Formula  Space group  Method  R(450 nm) [%]  R(550 nm) [%]  R(633 nm) [%]  R(650 nm) [%]
tetragonal Cu3AsSe4  I-42m  r2SCAN meta-GGA  34  34  33  33
rhombohedral NiTe  R-3m  r2SCAN+rVV10  45  61  68  66
hexagonal ScPdIn  P-62m  r2SCAN meta-GGA  46  54  62  62
tetragonal Ti2Co2CuAl5  P4/mbm  r2SCAN meta-GGA  52  53  59  60
orthorhombic BaPd3In5  Cmcm  r2SCAN meta-GGA  48  53  64  65
monoclinic Y3PdGe3  C2/m  r2SCAN meta-GGA  44  44  43  43
cubic Rh2Sb  Fm-3m  r2SCAN meta-GGA  39  53  58  57
orthorhombic LaYNi2Si4  Amm2  r2SCAN meta-GGA  46  48  49  49
orthorhombic La5NiSn2  Pbam  r2SCAN meta-GGA  47  50  51  52
orthorhombic ZrW2B4  Immm  r2SCAN meta-GGA  53  58  55  56
trigonal Ba2Zn6In  P-3m1  r2SCAN meta-GGA  65  63  69  69
Sc4OsGa3  P4/mmm  r2SCAN meta-GGA  56  56  57  57
tetragonal PtCu2Zn  I-4m2  r2SCAN meta-GGA  57  64  66  67
orthorhombic La4Ni3Pt  Pmm2  r2SCAN meta-GGA  51  56  57  57
La2B3Cl  P-6m2  r2SCAN meta-GGA  40  39  43  42
HfPdAg  C2/m  r2SCAN meta-GGA  46  44  41  40
orthorhombic CaPtIn  Pnma  r2SCAN meta-GGA  49  46  53  54
tetragonal Mg2NiCu4Zn  P4/mmm  r2SCAN meta-GGA  55  71  76  76
monoclinic Ba2Ga2Ge  C2/m  r2SCAN meta-GGA  43  45  44  43
monoclinic Cu2CoTe3  C2/m  r2SCAN meta-GGA  37  42  49  48
TiNbV  P4/nmm  r2SCAN meta-GGA  52  55  61  61
CaCuZnGe2  I-4m2  r2SCAN meta-GGA  48  43  43  43
tetragonal Fe2Rh5Pd  I4/mmm  r2SCAN meta-GGA  73  75  74  73
tetragonal Mg5Rh4In  P4/mmm  r2SCAN meta-GGA  58  60  65  66
Sr2PdPt3Ga4  P-4m2  r2SCAN meta-GGA  54  63  65  64
orthorhombic Ca2NiGe3  Fmmm  r2SCAN meta-GGA  42  43  41  41
orthorhombic Mg4GaSi3  Pmm2  r2SCAN meta-GGA  56  47  42  42
cubic Hf2Rh6B  Fm-3m  r2SCAN meta-GGA  51  48  49  50
Eu3Ni4Ga4  I-43m  r2SCAN meta-GGA  44  51  47  46
Zr3RuZn2  P-3m1  r2SCAN meta-GGA  46  55  58  59
cubic RhInBi  F-43m  r2SCAN meta-GGA  60  61  56  55
rhombohedral Ca3Y3MgTe8  R-3m  r2SCAN+rVV10  31  24  21  20